Computed values

- (001)-oriented anatase TiO2 after surface hydroxylation (4.7 × 10¹⁴ terminal OH groups/cm²), Cl atom (bonded to Si, and to Ti of the surface) of intact adsorbed SiH2Cl2, coverage 0.78 × 10¹⁴ cm⁻²: r²SCAN on r²SCAN+rVV10 geometries (remark: the real surface's full reconstruction is left out; partly dissociated, with a bond stretched by over 18%) Bader charge on Cl in the ground state -0.66 e, Bader charge on Cl in the core-hole state, including the charge of the hole 0.03 e, Bader electron gain ΔN of the adsorbate in response to core ionization (overestimates the transferred charge) 0.24
- α-quartz-type SiO2(10-10) with a vicinal silanol density of 7.6 per nm², Cl atom (bonded to Al; accepting an H bond from O) of intact adsorbed AlMe2Cl, coverage 0.76 × 10¹⁴ cm⁻²: r²SCAN on r²SCAN+rVV10 geometries Bader charge on Cl in the ground state -0.81 e, Bader charge on Cl in the core-hole state, including the charge of the hole 0.01 e, Bader electron gain ΔN of the adsorbate in response to core ionization (overestimates the transferred charge) 0.09
- hydroxylated α-Al2O3(0001) slab carrying 15.3 bridging OH groups per square nanometer of surface, Cl atom (bonded to Nb; accepting an H bond from O; one of 5 alike) of intact adsorbed NbCl5, coverage 0.73 × 10¹⁴ cm⁻²: r²SCAN on r²SCAN+rVV10 geometries (remark: a bond of the surface opens) Bader charge on Cl in the ground state -0.55 e, Bader charge on Cl in the core-hole state, including the charge of the hole 0.06 e, Bader electron gain ΔN of the adsorbate in response to core ionization (overestimates the transferred charge) 0.15, range (max − min) of Cl 2p3/2 shifts over like atoms in the initial-state approximation 0.30 eV
- hydroxyl-terminated wurtzite ZnO(0001) with bridging OH at a surface density of 5.6 nm⁻², Cl atom (in ClH2Si; bonded to Si) of reacted SiH2Cl2 (split into ClH2Si (on O) and Cl (on Zn)), coverage 0.92 × 10¹⁴ cm⁻²: r²SCAN on r²SCAN+rVV10 geometries (remark: the slab has an unscreened polarization field; other products may be lower) Bader charge on Cl in the ground state -0.79 e, Bader charge on Cl in the core-hole state, including the charge of the hole -0.01 e, Bader electron gain ΔN of the adsorbate in response to core ionization (overestimates the transferred charge) 0.16
- clean (-111)-oriented monoclinic HfO2 surface, Cl atom (bonded to Mo; 4.0 Å above the adsorbate-free surface's top heavy atom) of intact adsorbed MoOCl4, coverage 0.76 × 10¹⁴ cm⁻²: r²SCAN on r²SCAN+rVV10 geometries (remark: less sure, as electrons probably drifted into a level that the hole pulls down) Bader charge on Cl in the core-hole state, including the charge of the hole 0.12 e, Bader electron gain ΔN of the adsorbate in response to core ionization (overestimates the transferred charge) 0.32
- hydroxylated monoclinic ZrO2(001), with 7.5 bridging OH per nm², Cl atom (in Cl2HHfO; bonded to Hf; accepting an H bond from O; one of 2 alike) of the adsorbed product of the step O-HfCl3* + H2O → O-HfCl2(OH)* + HCl (earlier: HfCl4 binds at O-H and loses Cl as HCl), coverage 0.93 per nm²: r²SCAN on r²SCAN+rVV10 geometries (remark: the product may have lower forms) Bader charge on Cl in the ground state -0.70 e, Bader charge on Cl in the core-hole state, including the charge of the hole 0.05 e, Bader electron gain ΔN of the adsorbate in response to core ionization (overestimates the transferred charge) 0.19, range (max − min) of Cl 2p3/2 shifts over like atoms in the initial-state approximation 0.06 eV
- H–Si(100)(2×1) with one Si–H bond per dimer atom, Cl atom (bonded to Si of the surface) of adsorbed atomic Cl, coverage 0.85 × 10¹⁴ cm⁻²: r²SCAN on r²SCAN+rVV10 geometries (remark: a bond of the surface opens) Bader charge on Cl in the ground state -0.77 e, Bader charge on Cl in the core-hole state, including the charge of the hole -0.03 e, Bader electron gain ΔN of the adsorbate in response to core ionization (overestimates the transferred charge) 0.27
- clean hexagonal La2O3(0001), Cl atom (bonded to 3 La of the surface) of reacted SiMe3Cl (split into C3H9Si (on O) and Cl (on La)), coverage 0.83 × 10¹⁴ cm⁻²: r²SCAN on r²SCAN+rVV10 geometries (remark: other products may be lower) Bader charge on Cl in the ground state -0.79 e
- bare Rh(111), Cl atom (in Cl3MoO; bonded to Mo, and to 2 Rh of the surface) of the adsorbed product of the step MoOCl4 → MoOCl3* + Cl*, coverage 1.01 per nm²: r²SCAN on r²SCAN+rVV10 geometries (remark: the product may have lower forms) Bader charge on Cl in the ground state -0.47 e, Bader charge on Cl in the core-hole state, including the charge of the hole -0.03 e, Bader electron gain ΔN of the adsorbate in response to core ionization (overestimates the transferred charge) 0.69
- clean C54-TiSi2(001), Cl atom (bonded to Mo) of intact adsorbed MoCl5, coverage 0.64 × 10¹⁴ cm⁻²: r²SCAN on r²SCAN+rVV10 geometries (remark: the thin slab distorts; the surface is metastable, as it has a lower form; at best metastable, as a reacted form is lower; a charge-transfer final state, so the main line may lie higher) Bader charge on Cl in the core-hole state, including the charge of the hole 0.02 e, Bader electron gain ΔN of the adsorbate in response to core ionization (overestimates the transferred charge) 0.78
- pristine Cu2O(111), Cl atom (bonded to Si, and to Cu of the surface) of intact adsorbed SiMe3Cl, coverage 0.81 × 10¹⁴ cm⁻²: r²SCAN on r²SCAN+rVV10 geometries (remark: another termination may be more stable; the surface is metastable, as it has a lower form; includes a rearrangement of the slab; at best metastable, as a reacted form is lower) Bader charge on Cl in the ground state -0.72 e, Bader charge on Cl in the core-hole state, including the charge of the hole -0.07 e, Bader electron gain ΔN of the adsorbate in response to core ionization (overestimates the transferred charge) 0.22